HSE06 predicts that ThHgAsP in P3m1 has a magnetic moment of 0.0 μB/atom.